DFT results

With transition-state theory on r2SCAN+rVV10, we obtain for the reaction MoCl5 → MoCl4* + Cl* at a full inhibitor layer of benzaldehyde (bound by benzaldehyde → benzaldehyde*; 2.2 per nm²), less one molecule per cell, on bare TiN(100) (1.78 nm² cell, gas at 10 Pa) (remark: not checked against measurements; an unconfirmed saddle; its electronic state is in doubt; other bonds change too; the inhibitors move aside, over an unknown barrier; with estimated vibrations) a log kb (base 10, backward reaction, s⁻¹) at 400 °C of 6.9.

Calculations on the reaction Hf(MeCp)2Me(OMe) → C14H19HfO* + H* (by C-H scission; Hf(MeCp)2Me(OMe) = methoxo(methyl)bis(methylcyclopentadienyl)hafnium) on bare Ru(0001) slab (1.01 nm² cell, gas at 10 Pa) with transition-state theory on r2SCAN+rVV10 (remark: this method missed its lab check on sticking probabilities; crowded by its periodic images; other bonds change too) yield a log kb (base 10, backward reaction, s⁻¹) at 250 °C of 4.7 and a lg of the reactive collision probability at the surface at 250 °C of 0.0.

Calculations on the reaction Co(iPr-amd)2 → C16H33CoN4* + H* (by C-H scission; Co(iPr-amd)2 = bis(N,N'-diisopropylacetamidinato)cobalt) on bare Cu(111) (1.48 nm² cell, gas at 10 Pa) with transition-state theory on rev-vdW-DF2//r2SCAN+rVV10 (remark: this method missed its lab check on sticking probabilities; a lower, reacted state exists) yield a log kb (base 10, backward reaction, s⁻¹) at 250 °C of 7.0 and a lg of the reactive collision probability at the surface at 250 °C of -2.2.

Calculations on the reaction MoCl5 → MoCl4* + Cl* at a full inhibitor layer of phenylphosphonic acid (bound by PhPO3H2 → PC6H6O3* + ½ H2; 2.0 per nm²), less one molecule per cell, on bare W(110) slab (1.48 nm² cell, gas at 10 Pa) with transition-state theory on r2SCAN+rVV10 (remark: not checked against measurements; from a constrained structure, not a true saddle; other bonds change too; with estimated vibrations) yield a log kb (base 10, backward reaction, s⁻¹) at 400 °C of 10.4.